{"formula": "amorphous indium gallium oxide with an atomic In:Ga ratio of 1:1", "case": "In atom (with a share of the trapped electrons; neighbours O at 2.10, 2.15, 2.19 and 2.30 Å; nearest metal In at 2.91 Å; 2.0 Å from the defect) at an O vacancy holding one H (charge -1; as H on metal; the missing O was bonded to 3 In and 1 Ga; nearest metals In at 2.0 Å, Ga at 2.1 Å, In at 2.2 Å, In at 2.4 Å and Ga at 3.2 Å)", "xc": "r²SCAN", "remark": "not checked against measurements; a learned potential made the glass; it may ionize in a larger cell; metals trap two of the electrons, and in HSE06 such forms are almost never as stable as charge +1; without the cell's charged background, about 0.2 eV higher per unit of positive charge; with the core hole its sign may differ", "initial-state In 1s binding-energy shift (relative to its element's mean in the defect-free film) [eV]": -0.10, "initial-state In 1s binding-energy shift (relative to the same atom without the defect) [eV]": -0.19}
{"formula": "a vacancy of Sb in free-standing monolayer antimonene (buckled honeycomb)", "xc": "r2SCAN+rVV10", "most stable charge with Fermi level in mid gap [e]": 0.00}
{"formula": "reaction Ru(dmbd)(CO)3* → Ru(CO)3* + dmbd* on Ru(0001)", "case": "dmbd: 2,3-dimethylbutadiene", "xc": "RPBE//rev-vdW-DF2", "remark": "this method puts whole depositions too far uphill; a ligand is bound by another atom than usual", "reaction energy (each species adsorbed separately) [eV]": -0.50}
{"formula": "gas-phase dissociative ionization e⁻ + CF3CF=CHF → CF3CFCF⁺ (rearranged) + H + 2 e⁻", "case": "parent molecule: (Z)-1,2,3,3,3-pentafluoropropene", "xc": "B2GP-PLYP-D3(BJ)//ωB97X-D3(BJ)", "remark": "this method's mean absolute error is over its lab check's limit", "thermochemical threshold energy at 0 K [eV]": 12.29}
{"formula": "diamond cubic Si", "sg": "Fd-3m", "case": "Ge migration by the vacancy mechanism, path: the lowest for long-range travel, on Si's site, paired with a vacancy of Si, charge 0", "xc": "DD-r2SCAN", "remark": "a rival form or path lies close; the same calculation in r2SCAN missed its lab check", "lowest principal value of the saddle's elastic dipole less the ground state's orientation average (positive if it expands the crystal) [eV]": -14.6, "middle principal value of the saddle's elastic dipole less the ground state's orientation average (positive if it expands the crystal) [eV]": 3.3, "highest principal value of the saddle's elastic dipole less the ground state's orientation average (positive if it expands the crystal) [eV]": 3.5}
{"formula": "perovskite cell of 8 SrTiO3 units with co-substitution of 3 Sr by Y and 3 Ti by Al", "case": "single quasirandom supercell with P1 symmetry at zero stress, pseudocubic axes a, b, c from shortest to longest", "xc": "LDA", "remark": "not checked against measurements", "lattice constant a [Å]": 3.772, "lattice constant b [Å]": 3.775, "lattice constant c [Å]": 3.793, "volume per formula unit [Å³]": 54.01, "mean bond angle at the anions that join octahedra [degrees]": 160.5, "largest deviation of a cell angle from 90° [degrees]": 0.1}
{"formula": "HF-treated amorphous HfO2 with 3.3 HF/nm² adsorbed on a surface that started with 6.7 OH/nm²", "case": "removal of one surface atom as HfF4(g), surface area of 1.20 nm² per cell", "xc": "r2SCAN+rVV10", "remark": "not checked against measurements; a rebuilt layer, which a real surface needn't reach; an upper bound; one patch of a glass that a learned potential made", "removal energy (at the easiest site found, with any ligands taken from the surface) [eV]": 5.24}
{"formula": "amorphous Si:H at 10 at.% H concentration (cell composition H12Si108)", "case": "reaction Si-H + H2 → Si-H + H2 of one molecule with one Si-H bond, at one 1.5 Å bond picked for a low product, with the attacked Si bonded to 1 H and 3 Si, and the leaving H to 1 Si", "xc": "transition-state theory on r2SCAN+rVV10", "remark": "not checked against measurements; a learned potential made the glass; other bonds change too; no tunnelling or back reaction", "log10 of the prefactor in s⁻¹ (including the zero-point term, 25 °C)": 10.9, "log10 of the rate constant in s⁻¹ (once the molecule is beside the bond, 400 °C)": -9.0, "log10 of the prefactor in s⁻¹ (including the zero-point term, 400 °C)": 10.2, "log10 of the rate constant in s⁻¹ (once the molecule is beside the bond, 900 °C)": -1.1, "log10 of the prefactor in s⁻¹ (including the zero-point term, 900 °C)": 9.9}
{"formula": "adatom of lanthanum on the C15 Al2La(331) surface with lanthanum as the outermost layer", "case": "without reconstruction, thermodynamically most stable termination", "xc": "RPBE + transition-state theory with r2SCAN vibrations", "remark": "the same calculation in r2SCAN missed its lab check on pure metals' adatoms; its lowest form is La on Al's site plus Al adatom; a lower path may exist; uses lower magnetic states in which it wasn't relaxed; this ideal face wouldn't be stable in equilibrium", "log10 of the defect's own diffusion coefficient in cm²/s at 300 °C (across [-110])": -15.3}
{"formula": "o-Hf0.5Zr0.5O2(100)/a-Al2O3 heterostructure", "case": "Hf atom (bonded to 7 O at 2.02 to 2.28 Å; 6.4 Å into the orthorhombic Hf0.5Zr0.5O2 from the interface) in a stack", "xc": "HSE06 ΔSCF", "remark": "atoms' shifts narrowly missed their lab check; one small model of the interface; the alloy is an ordered stand-in; the frozen core made Hf's shifts 21% too large in test molecules", "core-level Hf 4f binding-energy shift (relative to the mean line inside the orthorhombic Hf0.5Zr0.5O2) [eV]": -0.07}
{"formula": "wurtzite-type AlN with gadolinium substituted on 33.3% of the cation sites", "case": "ε = 0% (biaxial), (0001) film, Al32Gd16N48 SQS supercell, collective wurtzite-to-wurtzite inversion via the layered-hexagonal geometry", "xc": "r2SCAN+rVV10", "remark": "this method missed its lab check; real films switch at far lower fields", "intrinsic coercive field from the path's steepest slope (forward) [MV/cm]": 33.8, "intrinsic coercive field from the path's steepest slope (backward) [MV/cm]": 34.2}
{"formula": "bare TiN(100) slab", "case": "full inhibitor layer of 3-hexyne (bound by hexyne → C6H9* + ½ H2), inhibitor coverage 2.8 nm⁻² (molecules), 1.78 nm² cell", "xc": "r2SCAN+rVV10", "remark": "its electronic state is in doubt", "diameter of the widest opening once the most weakly held molecule is removed [Å]": 4.6, "fraction of the surface covered by the molecules' van der Waals spheres": 0.89, "diameter of the widest opening [Å]": 1.5, "mean height of the molecules' top atoms above the surface [Å]": 5.1}
{"formula": "rhodium aluminide", "sg": "Pm-3m", "case": "free-standing 0.42 nm thick (110) film, 2 atomic layers thick, [001] transport direction, T = 300 K", "xc": "RPBE on rescaled r2SCAN geometries", "remark": "not checked against measurements", "ballistic conductance per width [G₀/nm]": 4.56, "ballistic conductance per cross-sectional area [×10¹⁵ S/m²]": 0.827, "ratio to the bulk's ballistic conductance per area": 1.73, "ratio to the bulk's conductivity (at the same constant relaxation time)": 1.13}
{"formula": "pair of neutral Be and C atoms in vacuum", "case": "unrestricted formalism, lowest electronic state obtained", "xc": "scalar-relativistic r2SCAN", "net number of unpaired spins (0.25 Å apart)": 0.00, "net number of unpaired spins (0.3 Å apart)": 0.00, "net number of unpaired spins (0.35 Å apart)": 0.00, "net number of unpaired spins (0.4 Å apart)": 0.00, "net number of unpaired spins (0.45 Å apart)": 0.00, "net number of unpaired spins (0.5 Å apart)": 0.00}
{"formula": "the aqueous equilibrium C10H15N2O8⁻ ⇌ C10H14N2O8²⁻ + H⁺", "case": "ligand, in any protonation state: ethylenediaminetetraacetate", "xc": "ωB97M-V/C-PCM//B3LYP-D4 with no outer waters and a literature proton hydration energy", "remark": "the same calculation in ωB97M-V/SMD missed its lab check", "pKa at 25 °C": 3.8}
{"formula": "gaseous RhH(PF3)", "case": "name: hydrido(trifluorophosphine)rhodium", "xc": "ωB97M-V without VV10//ωB97X-D3(BJ)", "dipole moment [D]": 3.50}